| compound | case | method | remark | binding energy (positive if bound) relative to 2 separate atoms of interstitial H 7.3 Å into the bixbyite In2O3 (Fermi level at the VBM of bixbyite In2O3) [eV] | binding energy (positive if bound) relative to 2 separate atoms of interstitial H 7.3 Å into the bixbyite In2O3 (Fermi level at mid-gap of bixbyite In2O3) [eV] |
|---|---|---|---|---|---|
| O vacancy with 2 added H atoms near the amorphous Al₂O₃/bixbyite In₂O₃(001) interface | 4.7 Å from interface 1, on the bixbyite In₂O₃ side | hybrid DFT (HSE06) | one site in one model; the passivant doesn't stay bonded at the defect; not checked against measurements | -0.95 | -0.95 |